First-principles data

Sr2ThO4 (Pbam) was studied in PBEsol, where its volume per atom equals 16.6 Å³/atom. Within r2SCAN, CsCl-type TiZn(211) is found to have an E_vac − EF of 3.94 eV. The (010) surface of KNaGeO3 (Pna21) was studied in r2SCAN, where its ionisation energy equals 4.03 eV. Measurements on BaSnO3 (perovskite, Pm-3m) find a band gap of 3.1 eV. Within HSE06, BaSnO3 (C2/c) is found to have a theoretical band gap of 3.91 eV. Within r2SCAN, V2InN (P6_3/mmc) is found to have a largest site-resolved magnetic moment of 1.08 μB, a saturation magnetization of 0.00 T, a magnitude of the spin polarisation P at the Fermi energy of 0.00 % and an energetic preference for ferromagnetism over the lowest-lying alternative ordering of -68 meV per magnetic atom. ScTa5C5 (Cm) (no spin) was studied in r2SCAN, where its theoretical band gap equals 0.00 eV. Within r2SCAN, HoNiGa4 (Cmcm) (remark: 4f moments left out) is found to have a magnetization M of 0.00 μB per atom. PdZr7O16 (P1) was studied in r2SCAN, where its density ρ equals 6.06 g cm⁻³, its decomposition energy (negative if stable) equals 56 meV atom⁻¹ and its crystal binding energy relative to isolated atoms equals 7.00 eV per atom. SmAuSb2 (P4/nmm) was studied in r2SCAN+rVV10, where its crystal elongation from the Wulff construction equals 1.06, its equilibrium morphology flatness equals 1, its dominant facet family's share of the equilibrium crystal shape (ECS) area equals 26 %, its surface energy weighted by Wulff facet area fractions equals 0.94 J m-2, its energy of formation for a particle 5 nanometres in size equals -0.615 eV per atom and its equilibrium crystal shape (ECS) sphericity Ψ equals 0.97. Within r2SCAN, Ba3ZnO4 (R-3c) is found to have a G of 34 GPa and a modulus of elasticity of 89 GPa. CuAl2-type diiron boride was studied in RPBE (remark: on (112)), where its EDL capacitance calculated with the RPBE functional equals 19.9 μF/cm² and its DFT-RPBE potential of zero charge (pzc) equals -0.80 V. Within LDA, Hf2Pd2Au (Cmcm) is found to have a density ρ of 14.92 g cm⁻³, a decomposition energy (negative if stable) of 35 meV atom⁻¹ and a density of states at the Fermi level of 0.53 per eV per atom. Within rev-vdW-DF2, YGaSe3 (Cmc2_1) is found to have a formation enthalpy of -1.21 eV per atom. Within r2SCAN, AuInSe2 (I-42d) is found to have a density ρ of 7.05 g cm⁻³, a decomposition energy (negative if stable) of 96 meV atom⁻¹, a crystal binding energy relative to isolated atoms of 3.10 eV per atom and a density of states at the Fermi level of 0.01 per eV per atom. ordered Mg0.4Hg0.2Zn0.4Se(30-2) (C2) was studied in r2SCAN+rVV10, where its ionisation energy equals 6.09 eV. The (110) surface of CaSnN2 (Pna21) was studied in r2SCAN+rVV10 (remark: may be polar), where its γ_surf equals 1.57 J m-2. Nb2FeB2 (P4/mbm) was studied in r2SCAN, where its density ρ equals 7.65 g cm⁻³, its decomposition energy (negative if stable) equals 17 meV atom⁻¹, its crystal binding energy relative to isolated atoms equals 6.63 eV per atom and its density of states at the Fermi level equals 0.32 per eV per atom. Within r2SCAN+U, Sr4CuFe3O12 (Im-3m) is found to have a formation enthalpy of -2.05 eV per atom. When MgIn2S4 (spinel, Fd-3m) is measured, the density is 4.132 g/cm³ (X-ray density). Within LDA, MgIn2S4 (Imma) is found to have a density ρ of 4.25 g cm⁻³ and a decomposition energy (negative if stable) of -5 meV atom⁻¹. ordered In0.75Al0.25N (Pmn2_1) was studied in r2SCAN, where its volume per atom equals 14.1 Å³/atom. When La2O3 (P-3m1) is measured, the band gap is 6.0 eV (approximate) and the density is 6.51 g/cm³ (hexagonal, X-ray). When La2O3 (C-form, Ia-3) is measured, the optical gap is 5.6 eV (film, onset of strong absorption, UV absorption edge). Within r2SCANh, A-type lanthanum oxide is found to have a theoretical Eg^dir of 5.16 eV, a theoretical Eg (with SOC) of 5.03 eV, a density ρ of 6.61 g cm⁻³ and a decomposition energy (negative if stable) of -471 meV atom⁻¹. CaCu5-type ThFe5 was studied in r2SCAN, where its theoretical band gap equals 0.00 eV. Within r2SCAN, CeMg2Rh(130) (Cmcm) is found to have an E_vac − EF of 2.73 eV. In the lab, PdTe (P63/mmc) shows a formation enthalpy of -37.7 kJ/mol, or -0.195 eV/atom (kotulskite, 298.15 K) and a cohesive energy of 626 kJ/mol (heats of formation). Within the RPA on formation and cohesion (on r2SCAN's orbitals), kotulskite (PdTe) (P63/mmc) is found to have a formation energy E_f at the RPA level of -0.34 eV per atom and a RPA cohesive energy of 3.24 eV per atom.